r2SCAN-D4 run on Ge in FER-type silica with 2 Ge finished: binding of CH3CN = 67.7 kJ/mol, density = 2.05 g/cm³, largest sphere that passes = 4.1 Å